Simulation summary

compound; case; theory; remark; result
amorphous Si3N4 with 4.3 NH2 and 4.3 NH per nm²; "reaction N-H* + HfCp(OMe)3 → N-Hf(C5H5)(OMe)2* + MeOH (HfCp(OMe)3 = (cyclopentadienyl)trimethoxohafnium) at a full inhibitor layer of acetylacetone (enol) (bound by Hacac + NH2* → C5H7O2* + NH3; 3.4 per nm²), less one molecule per cell,, 1.16 nm² cell"; HSE06-D3(BJ)//r2SCAN+rVV10; "not checked against measurements; its edge-sharing tetrahedra may be unusually reactive; one patch of a glass that a learned potential made; the slab has a lower form"; "transition-state level, with the zero of energy at the separated reactants 1.11 eV; barrier height measured from the adsorbed state 1.81 eV; ΔETS, inhibited minus uninhibited surface, each at its best site 1.74 eV; ΔEr for forming the adsorbed products from the non-interacting reactants 0.68 eV; ΔE, separated reactants → separated products 0.81 eV"
C54 TiSi2(001) / 7.7 Cl atoms per nm² / bcc Mo(110) junction; bottom first and top last, 4:11 matched surface cells, strain ε_max = 2%, close-packed directions offset by 13° from each crystal to the one above, unit cell with a shortest and c longest; RPBE; "the same calculation in r2SCAN missed its lab check; an idealized interface; the parted faces rebuild; a lower structure may exist"; W_sep (weakest cleavage plane) 0.40 J/m²
H-terminated Si(110) (except at the reaction site); reaction F* + H* → HF(g) (recombinative desorption) at two bonded surface atoms (Si-F and Ge-H), 1.25 nm² supercell; transition-state theory on RPBE//r2SCAN+rVV10; "r2SCAN+rVV10 missed its lab check on barriers; the products lie above the transition state"; "lg(k/s⁻¹) for passage through the transition state at 400 °C -5.8; lg(k/s⁻¹) for passage through the transition state at 600 °C -1.4; lg(k/s⁻¹) for passage through the transition state at 800 °C 1.4; lg(k/s⁻¹) for passage through the transition state at 1000 °C 3.3"
one Co atom on a free-standing octahedral (1T) SnS2 monolayer missing one S atom from its upper face; -; RPBE on r2SCAN+rVV10 geometries; the same calculation in r2SCAN+rVV10 missed its lab check; "E_ads at the most favorable site, referenced to the isolated atom, positive for binding 4.36 eV; ETS (through-sheet penetration, free atom = 0) -1.91 eV; lowest-energy-site energy with respect to an adatom on the pristine monolayer -0.72 eV; ETS for penetration vs. adatom on the pristine sheet 1.73 eV"
GaSe-like AlTe monolayer supported by a monolayer of polar α-phase In2Se3; 1×1 on 1×1 cells, the polar layer strained to fit, the polar layer's dipole away from GaSe-type AlTe, which lies on its sixfold side; r2SCAN+rVV10; not checked against measurements; "valence-band maximum (VBM) energy referenced to the upper vacuum level, at a fraction 0.27 of the path from Γ to K -5.448 eV; wavefunction weight on layer 1 from the bottom at the valence band edge Ev 12 %; wavefunction weight on layer 2 from the bottom at the valence band edge Ev 88 %; vacuum-aligned CBM at the Gamma point (top-side vacuum reference) -5.145 eV; wavefunction weight on layer 1 from the bottom at the conduction band edge Ec 80 %; wavefunction weight on layer 2 from the bottom at the conduction band edge Ec 20 %"
pyridine adsorbed on fluorinated anatase TiO2(101), with 5.2 terminal F and 5.2 bridging F per nm²; adsorbed without dissociation, 0.86/nm²; r2SCAN+rVV10; not checked against measurements; binding energy to the surface (negative if bound) -0.83 eV
decomposition of adsorbed cyclo[CH(SiCl3)CHCHCHCH] into the adsorbates cyclo[CH(SiCl2)CHCHCHCH] and Cl on ScSi(010) terminated by Sc and Si (unit cell with c < a < b); -; harmonic transition-state theory on r2SCAN+rVV10//rev-vdW-DF2; "the same calculation in rev-vdW-DF2 missed its lab check on barriers; the program warned about an electronic state"; log10 kb (s⁻¹ per site, unit coverages) at 300 °C -11.5
SiH2Cl2* → SiHCl2* + H* on Si-precovered Ni/Si-terminated NiSi(111) (2.6 Si/nm²); surface cell area 1.16 nm²; harmonic transition-state theory on optB88-vdW//rev-vdW-DF2; the same calculation in rev-vdW-DF2 missed its lab check on clean surfaces' barriers; "log10(k1/s⁻¹), forward step, T = 200 °C 7.6; log10(k1/s⁻¹), forward step, T = 300 °C 8.3; log10(k1/s⁻¹), forward step, T = 400 °C 8.8; log10 kb (s⁻¹ per site, unit coverages) at 300 °C 3.2; log10 of the reactive sticking probability at 300 °C -3.4"